Computed values

* the reaction CH3CH2CHCH2* → CH3CHCHCH2* + H* on Ru(0001): optB88-vdW//rev-vdW-DF2 (remark: not checked against measurements) reaction energy (each species adsorbed separately) -0.36 eV